First-principles data

r²SCAN+rVV10 predicts that Pm-3m LaZn(110) on P63/m Nb3Te4(10-10), fit 2 has a shortest distance across of 2.66 Å. r2SCAN gives KBaHg6 [Amm2, orthorhombic] an energy of formation of -0.4 eV/atom. r²SCAN+rVV10 with HSE06 band edges predicts that I4/mmm CaO2(001) on Fm-3m CaO(100), fit 2 has a valence offset (film less substrate) of -0.791 eV and a conduction offset (film less substrate) of -0.993 eV. r²SCAN+rVV10 with HSE06 band edges predicts that R-3m BaGeF6(10-10) on I-43d Bi4Si3O12(100) has a valence offset (film less substrate) of -2.78 eV and a conduction offset (film less substrate) of 0.936 eV. r²SCAN+rVV10 with HSE06 band edges gives NdBO3(011) with a MgF2(101) overlayer (remark: 4f levels left out) a valence offset (film less substrate) of -2.51 eV and a conduction offset (film less substrate) of 0.694 eV. r²SCAN+rVV10 predicts that TaC(100) on top of Cu2ZnGeTe4(001) (remark: this method failed a lab check: work of separation) has a work of separation of 1.42 J/m². r2SCAN predicts that Al deposited on a-ZrO2 (remark: a learned potential made the glass) has a work function of the parted electrode of 4.17 eV and a unrelaxed work of separation of 2.00 J/m². r²SCAN+rVV10 predicts that MoSi2(110) on top of TlBiS2(0001) (remark: this method failed a lab check: work of separation) has a work of separation of 0.654 J/m².